| formula | symmetry | system | theory | remark | result |
|---|---|---|---|---|---|
| NbC | Fm-3m, No. 225 | interstitial Ir diffusion | r²SCAN | - | Bader charge of Ir in the lowest-energy configuration -1.17 e; magnetic moment of the iridium atom in the minimum-energy configuration 0 μ_B; ground-state relaxation volume 21.5 Å³; minimum Ir-C distance in the ground state 2.07 Å; minimum Ir-Nb distance in the ground state 2.45 Å |
| added Ir atom in a-MgSiO₃ | - | charge +1, mean over cells | r²SCAN | a learned potential made the glass | Bader charge of Ir at the start of migration 0.47 e; total magnetization at the starting point of the migration path 2 μ_B; shortest interatomic distance to Ir in the initial state of migration 1.94 Å; elastic strain energy of the glass network at the start of migration 1.04 eV |